Calculated properties

tetragonal GdNi4As2 (100) surface in P42/mnm, film thickness 14.4 Å by r2SCAN -> total magnetic moment per atom 1.13 Bohr magnetons per atom
monoclinic Fe3Si4 (010) surface in C2/m, film thickness 9.0 Å by r²SCAN+rVV10 -> total magnetic moment per atom 0.83 Bohr magnetons per atom